{"compound": "gaseous NiI⁻", "system": "triplet, anion of: nickel monoiodide", "method": "B2GP-PLYP-D3(BJ)//ωB97X-D3(BJ)", "remark": "the singlet is spin-contaminated, so the true gap is probably about twice this; a ground state's spin is unsure; an electronic state is unsure", "ΔE_elec(singlet − triplet) [eV]": -0.68}
{"compound": "OH-terminated α-cristobalite SiO2(101) bearing 4.9 single Si–OH groups per square nanometer", "system": "N atom (bonded to 2 C and Ga) of intact adsorbed Ga(NMe2)3, coverage 0.61 per nm²", "method": "r2SCAN on r2SCAN+rVV10 geometries", "remark": "at best metastable, as a reacted form is lower", "net Bader charge of the nitrogen atom in the ground state [e]": -1.28, "final-state Bader charge of N, including the core-hole charge [e]": -1.18, "screening electrons gained by the adsorbate with the core hole (Bader count, which overstates charge transfer)": 0.11}
{"compound": "O interstitial in an amorphous Ga-Zn mixed oxide (Ga:Zn = 1:1 by moles of metal)", "system": "at a site where it rests at charge 0 as a peroxide ion, with O bonded to Zn at 1.99 Å, Ga at 2.01 Å, and O bonded to Ga at 1.89 Å", "method": "r²SCAN", "remark": "a learned potential made the glass; not checked against measurements, and a related check on crystals missed; a single hole may be bound too weakly; one site in one model; includes a lasting rearrangement of the glass", "effective correlation energy U [eV]": -0.14}
{"compound": "SiHCl3 adsorbed on Rh(111)", "method": "rev-vdW-DF2", "remark": "this method missed its lab check; some starts fell apart, so it may be short-lived", "E_ads (negative if bound) [eV]": -0.54, "formation energy (gas-phase references: HCl, SiH4, H2) [eV]": -2.96}
{"compound": "otherwise H-covered Ge(110)", "system": "reaction SbH3(g) → SbH2* + H* (dissociative adsorption) at two bonded surface atoms (bare Ge and bare Ge), 1.36 nm² cell", "method": "HSE06-D3(BJ)//r2SCAN+rVV10 with a CCSD(T) cluster correction", "remark": "r2SCAN+rVV10 missed its lab check on barriers", "surface reaction barrier from the adsorbed reactant, E_act [eV]": 0.70, "saddle-point energy relative to the separated reactants [eV]": -0.08, "energy barrier of the reverse step [eV]": 2.18}
{"compound": "SiH3* → SiH2* + H* on Mo(110)", "method": "optB88-vdW//rev-vdW-DF2", "remark": "the same calculation in rev-vdW-DF2 missed its lab check", "Ea from the adsorbed reactant [eV]": 0.12}
{"compound": "Si(100)-(2×1), with one Cl on each dimer atom", "system": "reaction Cl* + SiH4 → H* + SiH3Cl, 1.18 nm² cell", "method": "rev-vdW-DF2//r2SCAN+rVV10", "remark": "r2SCAN+rVV10 missed its lab check on barriers", "ETS − EIS, with the adsorbed state as initial state (IS) [eV]": 1.50, "ETS − E(separated reactants) [eV]": 1.37}
{"compound": "near-interfacial V_O in an amorphous HfO2/InGaZn4O7 bilayer, both layers amorphous", "system": "0.9 Å into the amorphous InGaZn4O7 from interface 2, at a site bonded to 1 Hf + 1 In + 2 Zn", "method": "TASK", "remark": "one site in one model; shallow levels aren't counted; a nearby site is lower; a lower state of another sort isn't counted; a lower structure may be missing", "stable charge state at the VBM of amorphous InGaZn4O7 [e]": 2, "charge state of lowest formation energy at the conduction band minimum of amorphous InGaZn4O7 [e]": 0.00}
{"compound": "clean bixbyite In2O3(111) surface", "system": "surface In atom (bonded to 5 O; 0.9 Å below the surface's top heavy atom; one of 12 alike)", "method": "r2SCAN ΔSCF on r2SCAN+rVV10 geometries", "In 3d5/2 CLS relative to the substrate component [eV]": 0.19, "In 3d5/2 initial-state shift vs. the substrate line [eV]": 0.08, "final-state relaxation term in BE(In 3d5/2) − BE(substrate In 3d5/2) [eV]": 0.11}
{"compound": "amorphous In-Ga-Zn-O (In:Ga:Zn = 2:1:1)", "system": "In atom (bonded to 6 O; 3.25 Å from the defect) at interstitial H (charge -1; as H on metal; nearest metals In at 1.8 Å, Zn at 2.0 Å, In at 2.8 Å, In at 2.9 Å and Ga at 2.9 Å)", "method": "r²SCAN", "remark": "such values missed their lab check, which had only other elements; a learned potential made the glass; usually not the lowest form at this charge", "QCC C_Q for In-115 [MHz]": 105, "asymmetry ηQ of the quadrupole coupling tensor": 0.54}
{"compound": "a-TiO2 (4.1 OH/nm²)", "system": "reaction Ru(tmm)(CO)3 → Ru(tmm)(CO)2* + CO (Ru(tmm)(CO)3 = tricarbonyl(trimethylenemethane)ruthenium) at a full inhibitor layer of pyridine (bound by pyridine + H* → C5H6N*; 1.4 per nm²), 1.46 nm² cell", "method": "ωB97M-V//r2SCAN+rVV10", "remark": "not checked against measurements; an unconfirmed saddle; one patch of a glass that a learned potential made; the reference layer relaxed to a lower form", "ETS − E(separated reactants) [eV]": 0.80, "ETS − EIS, with the adsorbed state as initial state (IS) [eV]": 1.59}
{"compound": "4H-silicon carbide", "system": "Cu interstitial (Cu_i), with the pure elements as reservoirs", "method": "rev-vdW-DF2 with HSE06 band edges", "remark": "a lower state may be missing; not checked against measurements", "E_form (EF at midgap) [eV]": 4.87, "preferred defect charge q with the electron chemical potential at mid-gap [e]": 1}
{"compound": "a-InZnO (In:Zn = 2:1)", "system": "In atom (bonded to 6 O at 2.08 to 2.27 Å), defect-free, quenched sample 1", "method": "r²SCAN", "remark": "such values missed their lab check, which had only other elements; a learned potential made the glass", "QCC C_Q for In-115 [MHz]": 112, "asymmetry ηQ of the quadrupole coupling tensor": 0.57}
{"compound": "MgAl2O4 in non-crystalline form", "system": "reaction Al-O + H2O → Al-OH + H-O of one molecule with one Al-O bond, at one 1.82 Å bond picked as typical, with the attacked Al bonded to 5 O, and the leaving O to 2 Al and 1 Mg at angles of 98° and 116° to the bond, in the product", "method": "r2SCAN+rVV10", "remark": "a learned potential made the glass; other bonds change too; the molecule falls apart with no barrier", "Al–O distance for the scissile bond (attacked to departing atom) [angstrom]": 3.55, "Al(attacked)–O(molecule) distance [angstrom]": 1.96, "separation of the migrating hydrogen from the molecule-derived oxygen [angstrom]": 1.65, "interatomic distance between the departing O and the migrating H [angstrom]": 0.97}
{"compound": "MnCl2 (bulk)", "space_group": "R-3m", "system": "etch reaction MnCl2(s) + CH4(g) → MnCl(CH3)(g) + HCl(g)", "method": "rev-vdW-DF2//r2SCAN+rVV10", "remark": "only r2SCAN+rVV10 has a lab check's verdict", "overall reaction energy, normalised to the number of atoms removed [eV]": 3.92}
{"compound": "180° domain wall on (100) in ferroelectric orthorhombic Pca2_1 ZrO2 with N substituted for O at the wall", "system": "with the tetragonal pattern reversed and the polar layers in register, charge -1, defect at (0.25, 0.75, 0.25) of the non-polar parent's cell, 3-fold O site, one defect per 51 Å² of wall, wall moving with oxygen crossing the cation plane", "method": "PBEsol on r2SCAN+rVV10 geometries", "remark": "not checked against measurements", "clean-wall barrier for an equal wall area [eV]": 0.086}